- YScB4 (P6/mmm), neutral Y-on-Sc antisite, 24-atom cell, from the pure elements: TM (remark: doubtful: it includes the strain energy of another functional's geometry) E_f 0.89 eV
- C4N2H12Cl (P21/c): DFT-r2SCAN ρ 1.260 g/cm3, average nearest-neighbour interatomic distance 1.132 Å, cell length a 5.848 Å, lattice constant b 12.33 Å, cell length c 9.185 Å, lattice parameter β (conventional cell) 100.4 degrees
- Hf4NiPtSi6 (Fmm2): r2SCAN+rVV10 calculated band gap Eg 0.00 eV
- wurtzite MnTe (11-20) (P6_3mc), 6.6 Å film: optB86b-vdW (remark: not the ground state) mean density of states in a window of roughly ±0.2 eV centred on EF 0.574 states/eV per atom, spin polarization near EF -43.02 %, highest spin moment of any atom 4.270 μB